crystal  symmetry  case  functional  remark  energy difference ΔE with respect to the Cm arrangement having 35% dissimilar-atom pairs [meV per atom]
W4S5Se3  Cm  Cm order with 45% unlike pairs  GGA-PBE  doubtful: it includes the strain energy of another functional's geometry  -6.562